First-principles data

An O atom (bonded to C, and to Zr of the surface; accepting an H bond from O) of intact adsorbed acetylacetone (enol) on hydroxylated monoclinic ZrO2(-111), with 4.5 bridging OH per nm² (coverage 0.75 per nm²) was studied in PBEsol ΔSCF on r²SCAN+rVV10 geometries (remark: not checked against measurements; at best metastable, as a reacted form is lower; a bond of the surface opens), where its shift in oxygen 1s binding energy from that of oxygen bonded to carbon in acetylacetone vapor equals -1.27 eV.

The Al_Hf–Al_Hf complex in HfZrO₄ (Pc) (polar orthorhombic phase, Hf and Zr in alternate (001) planes, charge -2, atom: Al with 6 O at 1.89 to 2.17 Å, part of the defect) was studied in DFT (r2SCAN), where its ground-state Bader charge of Al equals 2.52 e.